DFT results

We ran r²SCAN on a Ga atom (bonded to 5 O; 3.62 Å from the defect) at an O vacancy holding one H (charge -1; as H on metal; the missing O was bonded to 1 In, 1 Ga and 1 Zn; nearest metals In at 1.8 Å, Zn at 2.1 Å, Ga at 2.3 Å, In at 3.2 Å and In at 3.3 Å) in In-Ga-Zn oxide (amorphous, 2:3:1 metal atomic ratio) (remark: not checked against measurements; a learned potential made the glass; it may ionize in a larger cell; metals trap two of the electrons, and in HSE06 such forms are almost never as stable as charge +1; includes a lasting rearrangement of the glass; without the cell's charged background, about 0.2 eV higher per unit of positive charge; with the core hole its sign may differ) and found that its initial-state Ga 1s core-level shift (CLS) from the mean Ga binding energy in the defect-free film is -0.29 eV and its defect-induced initial-state shift in the Ga 1s binding energy of the same atom is -0.01 eV.
When a Ga atom (bonded to 5 O; 2.53 Å from the defect) at interstitial H (charge +1; as a hydroxyl; nearest metals Ga at 2.5 Å, Ga at 2.6 Å, Ga at 2.6 Å, Ga at 3.1 Å and Ga at 3.2 Å) in In-Ga-Zn oxide (amorphous, 1:4:1 metal atomic ratio) is calculated with r²SCAN (remark: not checked against measurements; a learned potential made the glass; without the cell's charged background, about 0.2 eV higher per unit of positive charge; with the core hole its sign may differ), the initial-state Ga 1s core-level shift (CLS) from the mean Ga binding energy in the defect-free film is 0.32 eV and the defect-induced initial-state shift in the Ga 1s binding energy of the same atom is 0.16 eV.
We ran r²SCAN on a Ga atom (neighbours O at 1.83, 1.88, 1.89 and 1.89 Å; nearest metal Ga at 3.10 Å; 1.94 Å from the defect) at an O vacancy (charge +2; the missing O was bonded to 2 In and 1 Ga; nearest metals Ga at 1.9 Å, In at 2.5 Å, In at 2.8 Å, In at 3.2 Å and In at 3.6 Å) in a-InGaO (In:Ga = 2:1) (remark: not checked against measurements; a learned potential made the glass; includes a lasting rearrangement of the glass; without the cell's charged background, about 0.2 eV higher per unit of positive charge; with the core hole its sign may differ) and found that its initial-state Ga 1s core-level shift (CLS) from the mean Ga binding energy in the defect-free film is 0.16 eV and its defect-induced initial-state shift in the Ga 1s binding energy of the same atom is 0.52 eV.
When a Ga atom (bonded to 4 O; 3.22 Å from the defect) at an O vacancy with one H 2.4 Å away (charge -1; as H on metal; the missing O was bonded to 4 Zn; the metals nearest to the vacant site are Zn at 1.6 Å, Zn at 1.6 Å, Zn at 1.8 Å, Zn at 2.3 Å and Zn at 3.2 Å) in a-GaZnO (Ga:Zn = 1:5) is calculated with r²SCAN (remark: not checked against measurements; a learned potential made the glass; the structure isn't a minimum in HSE06; it may ionize in a larger cell; metals trap two of the electrons, and in HSE06 such forms are almost never as stable as charge +1; without the cell's charged background, about 0.2 eV higher per unit of positive charge; with the core hole its sign may differ), the initial-state Ga 1s core-level shift (CLS) from the mean Ga binding energy in the defect-free film is -0.33 eV and the defect-induced initial-state shift in the Ga 1s binding energy of the same atom is 0.01 eV.
We ran r²SCAN on a Ga atom (bonded to 4 O; 2.06 Å from the defect) at an O vacancy (charge +2; the missing O was bonded to 1 In and 2 Ga; nearest metals Ga at 2.1 Å, In at 2.3 Å, Ga at 3.1 Å, Ga at 3.5 Å and In at 3.6 Å) in a-InGaO (In:Ga = 1:5) (remark: not checked against measurements; a learned potential made the glass; without the cell's charged background, about 0.2 eV higher per unit of positive charge; with the core hole its sign may differ) and found that its initial-state Ga 1s core-level shift (CLS) from the mean Ga binding energy in the defect-free film is 0.46 eV and its defect-induced initial-state shift in the Ga 1s binding energy of the same atom is 0.58 eV.
When a Ga atom (bonded to 5 O; 3.42 Å from the defect) at interstitial H (charge -1; as H on metal; nearest metals Ga at 1.7 Å, Ga at 1.9 Å, In at 3.3 Å, Ga at 3.4 Å and Ga at 3.4 Å) in a-InGaO (In:Ga = 1:2) is calculated with r²SCAN (remark: not checked against measurements; a learned potential made the glass; usually not the lowest form at this charge; without the cell's charged background, about 0.2 eV higher per unit of positive charge; with the core hole its sign may differ), the initial-state Ga 1s core-level shift (CLS) from the mean Ga binding energy in the defect-free film is -0.19 eV and the defect-induced initial-state shift in the Ga 1s binding energy of the same atom is -0.14 eV.
When a Ga atom (bonded to 4 O; 3.54 Å from the defect) at an O vacancy with one H 2.1 Å away (charge -1; as H on metal; the missing O was bonded to 3 Ga; the metals nearest to the vacant site are Ga at 1.5 Å, Ga at 1.7 Å, Ga at 2.5 Å, Ga at 3.5 Å and Zn at 3.5 Å) in amorphous Ga-Zn oxide (Ga:Zn = 5:1) is calculated with r²SCAN (remark: not checked against measurements; a learned potential made the glass; metals trap two of the electrons; without the cell's charged background, about 0.2 eV higher per unit of positive charge; with the core hole its sign may differ), the initial-state Ga 1s core-level shift (CLS) from the mean Ga binding energy in the defect-free film is -0.69 eV and the defect-induced initial-state shift in the Ga 1s binding energy of the same atom is -0.09 eV.
When a Ga atom (neighbours O at 1.80, 1.83 and 1.83 Å; H at 1.70 Å; nearest metal Zn at 3.16 Å; 1.7 Å from the defect) at an O vacancy holding one H (charge +1; as H on metal; the missing O was bonded to 1 In, 1 Ga and 1 Zn; nearest metals Ga at 1.9 Å, Zn at 1.9 Å, In at 2.2 Å, Ga at 3.5 Å and Ga at 3.5 Å) in a-InGaZnO4 (cooling rate 3 K/ps) is calculated with r²SCAN (remark: not checked against measurements; a learned potential made the glass; without the cell's charged background, about 0.2 eV higher per unit of positive charge; with the core hole its sign may differ), the initial-state Ga 1s core-level shift (CLS) from the mean Ga binding energy in the defect-free film is 0.81 eV and the defect-induced initial-state shift in the Ga 1s binding energy of the same atom is 0.72 eV.
We ran r²SCAN on a Ga atom (bonded to 4 O; 3.52 Å from the defect) at interstitial H (charge -1; as a hydroxyl; nearest metals Ga at 2.4 Å, Ga at 2.6 Å, Ga at 2.6 Å, Ga at 2.7 Å and Ga at 2.8 Å) in Ga2O3 in the amorphous phase (remark: not checked against measurements; a learned potential made the glass; metals trap two of the electrons; includes a lasting rearrangement of the glass; without the cell's charged background, about 0.2 eV higher per unit of positive charge; with the core hole its sign may differ) and found that its initial-state Ga 1s core-level shift (CLS) from the mean Ga binding energy in the defect-free film is 0.20 eV and its defect-induced initial-state shift in the Ga 1s binding energy of the same atom is 0.29 eV.